When Ti7Cu (I4/mmm) is calculated with PET-OMat-S (machine-learned potential), the Hill-averaged shear modulus GH is 25.35 GPa, the aggregate Young's modulus Y (VRH) is 70.32 GPa, the C11 is 117.2 GPa, the C12 is 95.47 GPa, the C13 is 97.13 GPa and the C33 is 119.7 GPa.

When Gd2ZnBi2 (Ibam) is calculated with PBE+U, the net magnetic moment μ is 2.93 μB per atom.

When BaSr2Ti3O9 (P4/mmm) (+3% biaxial strain in the (100) plane) is calculated with DFT (PBEsol), the softest optical mode frequency at q = 0 (negative if unstable) is -257.1 cm⁻¹, the average high-frequency dielectric constant is 6.588 and the mean long-wavelength refractive index is 2.567.

We ran TASK on BaSrPb2Se4 (P2/m) and found that its harmonic average of the effective mass of holes over crystal directions is 0.408 m₀.

When As2S2Te (I4/mmm) is calculated with r2SCAN-L, the heat of formation is 0.28 eV per atom.

When ZrTi2MoZn2 (Cmmm) (under uniaxial strain of +3% in the [001] direction) is calculated with DFT (LDA), the density of states within about 0.2 eV of the Fermi energy is 0.919 states/eV per atom.

We ran DFT (PBEsol) on Ni3HgAlGa (Pmmm) (+1% biaxial strain in the (001) plane) and found that its calculated band gap is 0.00 eV.

We ran hybrid DFT (HSE06) on HgCdSSe (Cm) and found that its calculated band gap is 0.91 eV.

We ran sX-LDA on CuTiO3 (P-1) and found that its net magnetic moment μ is 0.00 μB per atom.

When KCdCO3H (P-6m2) is calculated with DFT (r2SCAN), the V/N is 13.4 Å³/atom.

When Na2InGaTe4 (Pmm2) is calculated with hybrid DFT (HSE06), the calculated band gap is 1.25 eV.

When Mn2CoPt2Pd3 (Amm2) is calculated with DFT (PBEsol), the net magnetic moment μ is 1.32 μB per atom.

When C16H10ZnN4O2 (P-1) (-1.2% uniaxial strain along [100]) is calculated with HSE06+D3, the first-shell H bond distance (max.) is 1.086 angstrom and the mean transverse normal strain is 0.574 %.

When Mg6FeS6O2 (I4/mmm) is calculated with DFT (r2SCAN), the largest atomic spin magnetic moment is 1.966 Bohr magnetons.

We ran DFT (PBEsol) on SrEuPd2As2 (Imm2) and found that its heat of formation is -1.02 eV per atom.

We ran r2SCAN+rVV10 on Cr2B3 (Cmcm) and found that its density of states within about 0.2 eV of the Fermi energy is 0.571 states/eV per atom.

We ran r2SCAN+D3(BJ) on Zr2SnSe6 (P-31m) and found that its density ρ is 5.477 g/cc, its average nearest-neighbour interatomic distance is 2.701 angstrom, its lattice parameter a is 6.596 angstrom, its unit-cell parameter c is 6.235 angstrom and its average nearest-neighbor distance at the 6-coordinate Zr site is 2.699 angstrom.

We ran DFT (PBEsol) on ZnMnSi (P4/nmm) (remark: not the ground state) and found that its V/N is 13.3 Å³/atom.

We ran DFT (PBEsol) on KBrF2 (R-3m) and found that its effective mass of electrons is 1.06 m₀.

When Sr3HfZrO7 (I4mm) is calculated with revTPSS, the effective mass of electrons is 0.52 m₀.

We ran rev-vdW-DF2 on ZrTi2S3Se3 (Cm) and found that its calculated band gap is 0.00 eV.

We ran DFT (PBEsol) on CuCoP2O7 (C2) and found that its heat of formation is -1.69 eV per atom.

We ran PET-OMAD-S (machine-learned potential) on Pd3Cu2 (R-3m) and found that its V/N is 13.4 Å³/atom.

When FeCo2InN (P4/mmm) is calculated with DFT (PBEsol), the softest optical mode frequency at q = 0 (negative if unstable) is 160.7 cm⁻¹.